4H-SiC(0001), with one H on each top Si atom, after adsorbing 4.1 HCl per nm², 0.98 nm² cell by r2SCAN+rVV10 (remark: a rebuilt layer, which a real surface needn't reach; from a provisional projection; on the hexagonally stacked one of this polytype's two terraces) → mean pre-modification ICOHP of the unbroken back bonds to C for a lifted surface Si atom that binds 2 added Cl -7.03 eV, ICOHP_avg of retained Si–C back bonds following the modification step (lifted surface Si coordinated by 2 introduced Cl) -7.03 eV